DFT results

According to DFT-PBEsol, NbRu3 [I4/mmm, no. 139] has a density of states N(E) averaged over approximately EF ± 0.2 eV of 1.044 states/eV per atom, an average electron speed at the Fermi level of 4.684 10⁵ m/s, a direction-averaged Drude plasma frequency of 7.220 eV, an intraband plasma frequency ωp (E ∥ ab) of 7.144 eV, a ħω_p,c of 7.371 eV and a ⟨ρλ⟩ (orientational average) of 5.506 10⁻¹⁶ Ω m².

According to MACE-MPA-0 (machine-learned potential), MgCuCd2Se4 [I-42m, no. 121] has a B0 of 41 GPa.

According to rev-vdW-DF2, BaNi3Cu2 [P6/mmm, no. 191] has an E_form of -0.02 eV atom⁻¹.

According to DFT-PBEsol, MgZn2O3 [P6_3mc, no. 186] has an E_form of -1.87 eV atom⁻¹.

At the DFT-PBEsol level, Cu3BiSe4 [P-43m, no. 215] shows a lowest optical-branch frequency at the BZ center (negative for an imaginary mode) of 40.81 1/cm.

At the HSE12s+SOC level, Hf3S [R-3c, no. 167] shows a volume of 20.8 Å³/atom.

At the DFT (r2SCAN) level, La3SbBi2 [P-3m1, no. 164] shows a volumetric mass density of 7.271 g/cm^3, an average distance from each atom to its closest neighbor of 3.307 angstrom, a lattice parameter a of 4.687 angstrom, a c-axis lattice parameter of 11.48 angstrom and an average nearest-neighbor distance at the 6-coordinate La site of 3.314 angstrom.

According to LAK, Y2Si [R-3m, no. 166] has a theoretical electronic band gap of 0.00 eV.

At the r2SCAN+rVV10 level, CrCu4 [C2/m, no. 12] shows a density of states N(E) averaged over approximately EF ± 0.4 eV of 0.617 states/eV per atom.

According to MEAM (force field), Si3C2 [Cm] (+1.6% biaxial strain in the (001) plane, other dimensions held) (remark: doubtful: it relaxed to a cell whose proportions differ from the given one's by over 8%) has an E(ε) − E(0) of 6.064 meV per atom and a mean biaxial stress (tension positive) of 5.016 GPa.

At the rVV10 level, ZrTiSe2Te2 [P2/m, no. 10] shows a volume of 27.2 Å³/atom.

At the r2SCAN+SOC level, MoZn3 [P4/mmm, no. 123] (lattice fixed to that of TaZn3) shows a density of states N(E) averaged over approximately EF ± 0.2 eV of 0.686 states/eV per atom and an average electron speed at the Fermi level of 3.723 10⁵ m/s.

At the hybrid DFT (HSE06) level, Al4GaN3O3 [Pmm2, no. 25] shows a theoretical electronic band gap of 4.64 eV.

When MnB2 (P6/mmm) is measured, the ordered moment is 2.6 μB (for Mn, 77 K). According to r2SCAN+SOC, MnB2 [P63/mmc] has a density of states N(E) averaged over approximately EF ± 0.4 eV of 0.393 states/eV per atom, a largest single-site spin moment (m_max) of 2.082 μB and a magnitude of the largest atomic orbital magnetic moment of 0.010 μB.

As measured, ZrO2 (monoclinic, P21/c) has a formation enthalpy of -261.5 kcal/mol, or -3.78 eV/atom (298 K). At the DFT-PBEsol level, ZrO2 [Pnma, no. 62] shows an E_form of -3.51 eV atom⁻¹.

According to DFT-PBEsol, SrRh2GeP [I4mm] has a basal-plane ρλ of 18.66 10⁻¹⁶ Ω m², a ρ0 × λ (∥ c) of 14.40 10⁻¹⁶ Ω m², a Poisson's ratio (Voigt–Reuss–Hill average) of 0.236, a vL (polycrystal) of 4.705 km/s, a transverse wave speed cT in a polycrystalline solid of 2.765 km/s and a Debye temperature (elastic) of 350.8 K.

According to PET-MAD-S 1.6 (machine-learned potential), LuScAs2O8 [I-4m2] has a volume of 12.1 Å³/atom.

At the DFT-PBEsol level, RbTaF6 [Fm-3m] (-1% uniaxial strain along [001]) shows a mean high-frequency relative permittivity of 1.716, a mean long-wavelength refractive index of 1.310 and a birefringence Δn (ne − no) of 0.002.

According to mTASK, TlPbI3 [R-3, no. 148] has a me* of 0.67 m₀.

At the PET-OMat-S (machine-learned potential) level, Tb2Mn3CoSi4 [C222] shows an E_form of -0.68 eV atom⁻¹.

At the DFT-PBEsol level, Ba3In2O6 [I4/mmm, no. 139] (shear strain of +4.5% between the [110] and [001] directions) (remark: without LO-TO splitting) shows an ω_max(Γ) of 562 1/cm.

According to PET-MAD-S 1.6 (machine-learned potential), InAl3SbAs3 [Pm, no. 6] has an E_form of -0.44 eV atom⁻¹.

At the PBEsol+SOC level, NbMoAl6 [P4/mmm, no. 123] shows a density of states N(E) averaged over approximately EF ± 0.2 eV of 0.505 states/eV per atom.

According to MVS, Ni2MnCu [C2/c, no. 15] (remark: not the ground state) has a density of states N(E) averaged over approximately EF ± 0.4 eV of 0.741 states/eV per atom, a spin polarization near the Fermi level of -59.02 % and a largest single-site spin moment (m_max) of 3.660 μB.

According to RPA@r2SCAN, MoIrPt [I4mm, no. 107] has an E_form of -0.28 eV atom⁻¹.

At the DFT (LDA) level, VTaRh6 [P4/mmm, no. 123] shows a volume of 13.5 Å³/atom.

At the SevenNet-l3i5 (machine-learned potential) level, PtPd6Au [Fm-3m] shows an E_form of -0.04 eV atom⁻¹.

According to DFT-PBEsol, BaGa2H2 [P-3m1, no. 164] (remark: doubtful) has an average distance from each atom to its closest neighbor of 1.880 angstrom.

According to MACE-MPA-0 (machine-learned potential), MgHg4STe4 [Imm2] has a B0 of 37 GPa.

According to r2SCAN+D3(BJ), KLiPdCl6 [P312] (-2.4% biaxial strain in the (11-20) plane) has a lowest optical-branch frequency at the BZ center (negative for an imaginary mode) of 42.37 1/cm, a mean high-frequency relative permittivity of 3.501 and a mean long-wavelength refractive index of 1.871.

At the PET-MAD-S 1.6+D3(BJ) (machine-learned potential) level, ScGaAl2N4 [P-42m, no. 111] (+0.5% biaxial strain parallel to (001)) shows a volume of 11.6 Å³/atom.

In the lab, MgSiO3 (enstatite, Pbca) at ambient pressure shows a band gap of 8.8 eV (300 K, normal-incidence specular reflectance). At the rMS-RPBEl level, LiNbO3-type MgSiO3 (P = 6 GPa) shows a theoretical electronic band gap of 6.08 eV.